K2LiNiCl6 (R-3m) by r2SCAN+U → free-carrier plasma frequency 1.06 eV, root-mean-square Fermi velocity 2.09 ×10⁵ m/s, resistivity–mean free path product (ρλ) 96.5 ×10⁻¹⁶ Ω m², ħω_p,min 0.06 eV, highest plasma frequency ωp in any direction 1.29 eV, product of bulk resistivity and mean free path (ρ0λ) along the optimal axis 64.4 ×10⁻¹⁶ Ω m²
Cs2CeF6 (P-3m1) by r2SCAN → electron DOS mass mde 45 mₑ, effective density of states at the conduction band edge at 300 K 7.5e+21 per cm³, energy separation to the next conduction band 0.25 eV, effective mass (holes) 8.1 mₑ, mh* (DOS) 14 mₑ, valence band effective density of states Nv at 300 K 1.3e+21 per cm³
CsCl-type RbBr (Pm-3m) by r2SCAN+SOC → SOC-induced valence-band spin splitting 0.00 meV, valence-band spin-splitting constant 0.00 eV Å, SOC-induced conduction-band spin splitting 0.00 meV, linear spin-splitting coefficient of the conduction band 0.00 eV Å
CuAu6Zn3 (P21/m) by r2SCAN → Cu 3d orbital occupancy per atom 9.8, EF-referenced center of mass of the occupied Cu 3d partial DOS -2.54 eV, Au 5d orbital occupancy per atom 9.8, EF-referenced center of mass of the occupied Au 5d partial DOS -4.87 eV, Zn 3d orbital occupancy per atom 10, EF-referenced center of mass of the occupied Zn 3d partial DOS -7.83 eV
Co(SO4)F (P-1) by r2SCAN+U → ΔE to next VB (same spin) 0.09 eV
Tl2SnCl6 (Fm-3m) by r2SCAN+rVV10 → K/μ 1.98, longitudinal sound velocity 2.74 km s⁻¹, speed of sound (transverse waves) 1.50 km s⁻¹, average acoustic velocity 1.68 km s⁻¹, θD 167 K, minimal lattice thermal conductivity (k_min) 0.36 W/(m·K)
Ni4SnAs3 (Imm2) by r2SCAN → density of states at the Fermi level 0.41 per eV per atom
La3ReO6Cl3 (P63/m) by r2SCAN → magnitude of ms(Re) with SOC 0.46 μB